Computed values

Compound & Case & Theory & Remark & E$_{F}$ − E$_{C}$ (rigid-band approximation, undoped host at the same electron concentration) [eV] & DOS(E$_{F}$) of the pristine host under equivalent rigid-band electron doping [per eV per cm³] \\
\hline
ZnO:Br (P6₃mc) with [Br] = 5.9×10²⁰ cm⁻³ (1.39% of O sites) & periodic dopants in the neutral charge state, lattice vectors of the r2SCAN-relaxed undoped host, spin-orbit effects omitted & LAK on r2SCAN geometries & not checked against measurements & 0.835 & 1.4e+21 \\